First-principles data

We ran r2SCAN on Cr at the Σ19 (116)[1-10] STGB in bcc Mo (Mo substitutional site, 2.3 Å off the boundary plane, 1 solute/0.61 nm²) (remark: this method missed its lab check) and found that its impurity segregation energy with respect to the substitutional position in bulk Mo (negative = attractive) is -0.14 eV.
When interfacial Ge at coincident Mo(110)/3C-SiC(111) (Si-terminated) (one solute per 0.84 nm² of interface, lattice-matched at 6:5 surface cells with a 19.5° twist, mismatch strain of 2.3% and 0.2% taken up by SiC) is calculated with RPBE (remark: not checked against measurements; an idealized interface, with no sites tried inside the SiC), the solute segregation energy to the lowest-energy site from a substitutional site in bulk Mo (negative if bound) is -0.41 eV.